Computed values

unsupported 8-cation-layer (110) slab cleaved from ferroelectric o-ZrO₂ (Pca21), polar axis: c, surface substitution: one O by 2 F, substitutions per face: 2, cell area: 37 Å² by PBEsol on r²SCAN+rVV10 geometries (remark: not checked against measurements) → specific surface energy (mean of both faces, relative to the crystal and free HF and H2O at 0 K) -0.5 J/m², excess energy over the bulk monoclinic (P21/c) polymorph and free HF and H₂O molecules at 0 K -85.2 meV per cation, E_rel of the parent crystal (reference: bulk monoclinic P21/c) 52.3 meV per cation, reaction energy relative to the bare film per O replaced by 2 F, consuming HF and releasing H₂O (negative if favorable) -2.321 eV, magnitude of the vacuum-level offset between the two faces 0.01 eV
slab model of the tetragonal HfO₂ (101) surface (P42/nmc, free-standing, 5 cation layers), clean slab, indexed to a 3.6 × 3.6 × 5.2 Å bulk cell by PBEsol on r²SCAN+rVV10 geometries (remark: not checked against measurements; it may have no barrier to the lower form; only metastable) → specific surface energy (mean of both faces) 1.2 J/m², E − E(bulk monoclinic P21/c) 481.3 meV per cation, magnitude of the vacuum-level offset between the two faces 0.00 eV
freestanding Hf₀.₅Zr₀.₅O₂ membrane with (111) faces and 5 cation layers, derived from the centrosymmetric Pbcn polymorph, hkl relative to a 4.9 Å × 5.7 Å × 5.2 Å cell, alternating Hf and Zr cation planes, each surface covered with 4 H₂O per 48 Å² cell by r²SCAN+rVV10 (remark: this method missed its lab check) → specific surface energy (mean of both faces, relative to the crystal and free H2O at 0 K) -0.3 J/m², average adsorption energy E_ads per H₂O molecule, referenced to the clean slab (negative if favourable) -1.444 eV